DFT results

W2NiB2 (No. 71), r²SCAN geometry, a < b < c setting by LAK → average Fermi velocity 4.43 ×10⁵ m/s
V3B2 (No. 127), r2SCAN-relaxed structure by LAK → average Fermi velocity 4.73 ×10⁵ m/s
IrTe2 (No. 164), r2SCAN-relaxed structure by r²SCAN+SOC (remark: without dispersion, so weakly bound layers or chains may lie too far apart) → average Fermi velocity 5.94 ×10⁵ m/s
K2SrIn7 (No. 63), r²SCAN geometry, a < b < c setting by r²SCAN → average Fermi velocity 5.77 ×10⁵ m/s
Zr2CuSi4 (Cmcm), r2SCAN structure, axes c < a < b by r²SCAN+SOC → average Fermi velocity 5.50 ×10⁵ m/s
La5B2N6 (No. 12), r2SCAN-relaxed structure, b < c < a by HSE → average Fermi velocity 6.06 ×10⁵ m/s
CaPd2Si2 (No. 139), r2SCAN-relaxed structure by GGA-PBEsol → average Fermi velocity 6.11 ×10⁵ m/s
CaPtSn (No. 62), DFT-r2SCAN optimised structure, b0 < a0 < c0 by r²SCAN → average Fermi velocity 6.35 ×10⁵ m/s
NaAg2 (No. 227), r2SCAN-relaxed structure by HSE → average Fermi velocity 11.6 ×10⁵ m/s
NaSi6 (No. 63), r²SCAN geometry, a < b < c setting by HSE → average Fermi velocity 8.20 ×10⁵ m/s
cubic antiperovskite Ca3AuN, r2SCAN-relaxed structure by r²SCAN → average Fermi velocity 5.17 ×10⁵ m/s
In3Te4 (No. 166), r2SCAN-relaxed structure by HSE (remark: without dispersion, so weakly bound layers or chains may lie too far apart) → average Fermi velocity 9.14 ×10⁵ m/s